Simulation summary

[PET-OMAD-S (machine-learned potential)] TiSb3P (Pm), under uniaxial strain of +3% in the [010] direction, other dimensions fixed: energy difference ΔE with respect to the unstrained lattice = 4.964 meV/atom, uniaxial stress σ (positive in tension) = 2.227 GPa
[PET-OMat-S (machine-learned potential)] UNiP2 (P4/nmm), (001) in-plane biaxial strain of +0.5%: energy difference ΔE with respect to the unstrained lattice = 0.558 meV/atom, avg. in-plane stress (+ = tension) = 1.119 GPa
[r2SCAN] SrCuInS3 (Cmcm), under uniaxial strain of -1.5% in the [001] direction, other dimensions fixed: energy difference ΔE with respect to the unstrained lattice = 1.555 meV/atom, uniaxial stress σ (positive in tension) = -1.474 GPa
[r2SCAN] Ga3AlP2As2 (Fmm2), (100) in-plane biaxial strain of +1.5%: energy difference ΔE with respect to the unstrained lattice = 5.138 meV/atom, avg. in-plane stress (+ = tension) = 2.586 GPa
[PET-OMat-S (machine-learned potential)] TiPt7 (I4/mmm), (001) in-plane biaxial strain of +0.5%: energy difference ΔE with respect to the unstrained lattice = 0.538 meV/atom, avg. in-plane stress (+ = tension) = 1.113 GPa
[Stillinger-Weber (force field)] CdZn5SSe5 (P3m1), uniaxial strain ∥ [11-20]: -0.8%: energy difference ΔE with respect to the unstrained lattice = 0.384 meV/atom, uniaxial stress σ (positive in tension) = -0.656 GPa
[PET-MAD-S 1.6 (machine-learned potential)] Ba2SnTiO6 (Fm-3m), under uniaxial strain of -4.5% in the [110] direction, other dimensions fixed: energy difference ΔE with respect to the unstrained lattice = 28.88 meV/atom, uniaxial stress σ (positive in tension) = -16.17 GPa
[r2SCAN] Si (Pm-3m), +2.25% biaxial strain in the (001) plane (remark: doubtful: the k-mesh, or the interpolation on it, may be too coarse): energy difference ΔE with respect to the unstrained lattice = 13.48 meV/atom, avg. in-plane stress (+ = tension) = 5.350 GPa
[PBEsol] Tl2NbO3F (I4mm), uniaxial strain ∥ [100]: -1%: energy difference ΔE with respect to the unstrained lattice = 0.846 meV/atom, uniaxial stress σ (positive in tension) = -1.468 GPa
[HSE06] Al3Mo2Cu (P4/mmm), (001) in-plane biaxial strain of -2% (remark: doubtful): energy difference ΔE with respect to the unstrained lattice = 11.24 meV/atom
[r2SCAN+D3(BJ)-ATM] ilmenite CdSnO3, uniaxial strain ∥ [1-100]: -1.2%: energy difference ΔE with respect to the unstrained lattice = 1.049 meV/atom, uniaxial stress σ (positive in tension) = -2.151 GPa
[PBEsol] Fe6GaGe (P4/mmm), (001) in-plane biaxial strain of -1.5%: energy difference ΔE with respect to the unstrained lattice = 3.850 meV/atom, avg. in-plane stress (+ = tension) = -3.634 GPa
[r2SCAN] CsInI3 (R-3), (0001) in-plane biaxial strain of +0.75%: energy difference ΔE with respect to the unstrained lattice = 0.380 meV/atom, avg. in-plane stress (+ = tension) = 0.185 GPa
[MACE-MPA-0 (machine-learned potential)] MnPt9Au2 (P4/mmm), -0.75% biaxial strain in the (100) plane: energy difference ΔE with respect to the unstrained lattice = 1.065 meV/atom, avg. in-plane stress (+ = tension) = -1.470 GPa
[r2SCAN] La2YScO6 (P-6m2), under uniaxial strain of -3% in the [0001] direction, other dimensions fixed: energy difference ΔE with respect to the unstrained lattice = 20.04 meV/atom, uniaxial stress σ (positive in tension) = -10.82 GPa
[r2SCAN] CaGa4O7 (C2/c), uniaxial strain ∥ [100]: +2.4%: energy difference ΔE with respect to the unstrained lattice = 2.285 meV/atom, uniaxial stress σ (positive in tension) = 2.253 GPa
[PBEsol] β-HgS, uniaxial strain ∥ [111]: -2.4%: energy difference ΔE with respect to the unstrained lattice = 2.968 meV/atom, uniaxial stress σ (positive in tension) = -1.544 GPa
[r2SCAN] alpha-Ga2O3, (10-10) in-plane biaxial strain of +1.2%: energy difference ΔE with respect to the unstrained lattice = 3.204 meV/atom, avg. in-plane stress (+ = tension) = 4.568 GPa
[CHGNet 0.3.0 (machine-learned potential)] IrRuZnGa (F-43m), (110) in-plane biaxial strain of -2%: energy difference ΔE with respect to the unstrained lattice = 7.312 meV/atom, avg. in-plane stress (+ = tension) = -4.766 GPa
[PET-MAD-S 1.6 (machine-learned potential)] ZnSnP14 (Pnma), under uniaxial strain of +3% in the [010] direction, other dimensions fixed: energy difference ΔE with respect to the unstrained lattice = 8.676 meV/atom, uniaxial stress σ (positive in tension) = 4.295 GPa
[PET-OMAD-S (machine-learned potential)] BaNiO3-type BaTiSe3, uniaxial strain ∥ [0001]: +2%: energy difference ΔE with respect to the unstrained lattice = 2.616 meV/atom, uniaxial stress σ (positive in tension) = 1.682 GPa
[PET-OMat-S (machine-learned potential)] ordered Cd0.5Zn0.5S (P-4m2), (110) in-plane biaxial strain of +0.8%: energy difference ΔE with respect to the unstrained lattice = 0.586 meV/atom, avg. in-plane stress (+ = tension) = 0.522 GPa
[r2SCAN] K2Cd2STeSe (Cm), (001) in-plane biaxial strain of -0.75%: energy difference ΔE with respect to the unstrained lattice = 0.528 meV/atom, avg. in-plane stress (+ = tension) = -0.270 GPa
[PET-OMAD-S (machine-learned potential)] Ba4Hf3O10 (I4/mmm), uniaxial strain ∥ [001]: -1%: energy difference ΔE with respect to the unstrained lattice = 1.051 meV/atom, uniaxial stress σ (positive in tension) = -2.246 GPa
[SevenNet-l3i5 (machine-learned potential)] SrTa2O6 (C2/m), (100) in-plane biaxial strain of +0.5%: energy difference ΔE with respect to the unstrained lattice = 0.412 meV/atom, avg. in-plane stress (+ = tension) = 0.864 GPa
[MACE-MPA-0 (machine-learned potential)] HfZrTa4Mo2C6 (Pm), (010) in-plane biaxial strain of -0.75%: energy difference ΔE with respect to the unstrained lattice = 2.296 meV/atom, avg. in-plane stress (+ = tension) = -3.967 GPa
[r2SCAN] stannite Cu2ZnGeSe4, uniaxial strain ∥ [110]: +2%: energy difference ΔE with respect to the unstrained lattice = 2.172 meV/atom, uniaxial stress σ (positive in tension) = 1.584 GPa
[PET-OMAD-S (machine-learned potential)] ZrTa3C4 (C2/m), -1.6% uniaxial strain along [100]: energy difference ΔE with respect to the unstrained lattice = 2.804 meV/atom, uniaxial stress σ (positive in tension) = -4.974 GPa
[PET-OMAD-S (machine-learned potential)] Ti3Pt4Bi4 (I-42m), (100) in-plane biaxial strain of +1%: energy difference ΔE with respect to the unstrained lattice = 1.610 meV/atom, avg. in-plane stress (+ = tension) = 1.164 GPa
[LDA] InGa3AlSb5 (Cm), +3% uniaxial strain along [1-100], other dimensions held: energy difference ΔE with respect to the unstrained lattice = 7.516 meV/atom, uniaxial stress σ (positive in tension) = 2.676 GPa
[MACE-MPA-0 (machine-learned potential)] Mn3AuN (P-4m2), (110) in-plane biaxial strain of -3% (remark: doubtful): energy difference ΔE with respect to the unstrained lattice = 18.89 meV/atom, avg. in-plane stress (+ = tension) = -8.284 GPa
[r2SCAN] MgHg3Se3Te (P3m1), (11-20) in-plane biaxial strain of +3%: energy difference ΔE with respect to the unstrained lattice = 10.96 meV/atom, avg. in-plane stress (+ = tension) = 2.006 GPa